Simulation summary

When α-Al2O3 (space group R-3c) is calculated with PBEsol, the shortest Al–O distance around Al (×3) is 1.86 Å, the spring constant along the Al–O axis for each of the 3 nearest O atoms is 6.4 eV/Å², the 4th to 6th shortest Al–O interatomic distance is 1.97 Å and the radial spring constant between aluminum and the 4th to 6th closest oxygen atoms is 1.6 eV/Å².
We ran r2SCAN on In-site Al in bixbyite In2O3 (S6-symmetric In site, charge +2) and found that its separation between aluminum and its 4th closest neighboring oxygen atom is 1.99 Å, its k_stretch(Al–O) for the 4th nearest O is 0.7 eV/Å², its separation between aluminum and its 5th closest neighboring oxygen atom is 2.03 Å, its k_stretch(Al–O) for the 5th nearest O is -0.3 eV/Å², its separation between aluminum and its 6th closest neighboring oxygen atom is 2.07 Å and its k_stretch(Al–O) for the 6th nearest O is 0.3 eV/Å².
When Mg-site Al in rock salt MgO (charge +1) is calculated with PBEsol, the shortest Al–O distance around Al (×6) is 1.98 Å and the spring constant along the Al–O axis for each of the 6 nearest O atoms is 1.1 eV/Å².
We ran r2SCAN on Zr-site Al in baddeleyite (ZrO2) (charge -1) and found that its separation between aluminum and its 4th closest neighboring oxygen atom is 2.05 Å, its k_stretch(Al–O) for the 4th nearest O is -1.0 eV/Å², its separation between aluminum and its 5th closest neighboring oxygen atom is 2.07 Å, its k_stretch(Al–O) for the 5th nearest O is -1.7 eV/Å², its separation between aluminum and its 6th closest neighboring oxygen atom is 2.10 Å and its k_stretch(Al–O) for the 6th nearest O is -2.5 eV/Å².